First-principles data

compound; case; method; remark; energy gain on adsorption of an isolated atom, E(slab) + E(free atom) − E(adatom/slab) [eV]
lone Mg adatom on the CH₃-terminated Si(111) surface, one CH₃ per top-layer Si atom; unreacted with the surface; HSE06+D3(BJ)//r2SCAN+rVV10; the same calculation in r2SCAN+rVV10 missed its lab check; 0.22